Calculated properties

With PBE0-D3(BJ) on r²SCAN+rVV10 geometries, we obtain for the reaction Si-O + NH3 → Si-NH2 + H-O of one molecule with one Si-O bond in boron-doped amorphous silica (4 B per 15 Si, Si<sub>30</sub>B<sub>8</sub>O<sub>72</sub> supercell) (on average for 3 bonds taken as representative) (remark: the same calculation in r2SCAN+rVV10 missed its lab check on reaction energies; the glass is a bond-switching model) a reaction energy ΔE referenced to the isolated molecule and the bare glass, negative if favorable of 0.95 eV.
With r²SCAN, we obtain for the vacancy-Si pair (V<sub>Hf</sub>–Si<sub>Hf</sub>) in tetragonal HfSiO<sub>4</sub> (I4<sub>1</sub>/amd) (lowest-energy configuration for each charge state) (remark: not checked against measurements) an Ω<sub>rel</sub> at q = 0 of 4.1 Å³.